Simulation summary

According to r²SCAN, BaThO3 [Pnma] has a formation energy of -3.63 eV/atom.

At the r2SCAN+rVV10 level, Sr$_3$Al$_2$As$_4$ [C2/c, #15] shows a volume of 26.6 Å³/atom.

According to r²SCAN, Sr$_3$CaB$_8$O$_{16}$ [P2, #3] has a formation energy of -2.91 eV/atom.

At the LAK level, Ca$_2$ZnP$_2$ [Cmc2$_1$, #36] shows a calculated band gap of 1.64 eV.